Computed values

Cs2IBr7 in I4/mmm by HSE → theoretical minimum vertical gap between the valence and conduction bands 2.31 eV, theoretical band gap in the presence of spin-orbit coupling 2.14 eV, theoretical smallest same-k valence-to-conduction gap with SOC 2.14 eV